First-principles data

[r²SCAN] Sn9Pb3O16 (C222, No. 21): unit cell dimension a = 12.40 angstrom, lattice parameter b = 12.42 angstrom, unit cell dimension c = 6.411 angstrom, D_calc = 6.547 g/cm³, average nearest-neighbor distance = 2.132 angstrom